{"compound": "Mg₆NiSn intermetallic", "space_group": "P4₂cm", "method": "DFT-r2SCAN", "dNN(Mg–Ni) [Å]": 2.53, "dNN(Ni–Sn) [Å]": 2.64, "dNN(Mg–Sn) [Å]": 2.89}
{"compound": "Zr7Ru3", "space_group": "P63mc", "method": "DFT-r2SCAN", "dNN(Zr–Ru) [Å]": 2.62}
{"compound": "InCd₂Au₂CuY₃", "space_group": "Amm2", "method": "DFT-r2SCAN", "dNN(Cu–In) [Å]": 2.68, "dNN(Cu–Cd) [Å]": 2.70, "dNN(Au–Cd) [Å]": 2.96, "dNN(Y–Au) [Å]": 3.01}
{"compound": "Ag₂YIO₆", "space_group": "R-3", "method": "DFT-r2SCAN", "dNN(I–O) [Å]": 1.88, "dNN(Y–O) [Å]": 2.26, "dNN(Ag–O) [Å]": 2.35}
{"compound": "Y3Ga2Al", "space_group": "Pnma", "method": "DFT-r2SCAN", "dNN(Ga–Al) [Å]": 2.58, "dNN(Y–Al) [Å]": 2.98, "dNN(Y–Ga) [Å]": 2.98}
{"compound": "bismuth indium iridium oxide (BiInIrO₆)", "space_group": "P-31c", "method": "DFT-r2SCAN", "dNN(Ir–O) [Å]": 1.93, "dNN(In–O) [Å]": 2.15, "dNN(Bi–O) [Å]": 2.35}
{"compound": "C₁₅H₁₂N₂O₄", "space_group": "P-1", "method": "r2SCAN+rVV10", "dNN(H–N) [Å]": 1.02, "dNN(C–H) [Å]": 1.08, "dNN(C–O) [Å]": 1.22, "dNN(O–N) [Å]": 1.23, "C–C nearest-neighbor distance [Å]": 1.38}
{"compound": "lithium palladium indium oxide (Li₃PdIn₂O₆)", "space_group": "C2/m", "method": "DFT-r2SCAN", "dNN(Pd–O) [Å]": 2.03, "dNN(In–O) [Å]": 2.15, "dNN(Li–O) [Å]": 2.16}